CsRbCaThSe4 [P2/m]
functional: PET-MAD-S 1.6+D3(BJ) (machine-learned potential)
bulk modulus: 37 GPa